First-principles data

[DFT (LDA)] trigonal Al2NP (space group P3m1), -0.5% biaxial strain in the (0001) plane: min. optical phonon freq. at Γ (imag. as negative) = 151.3 cm^-1
[TPSS] β-lithium aluminide, +3% uniaxial strain along [001] (remark: doubtful: the pseudopotential, basis or grid may have caused an error): min. optical phonon freq. at Γ (imag. as negative) = -263.6 cm^-1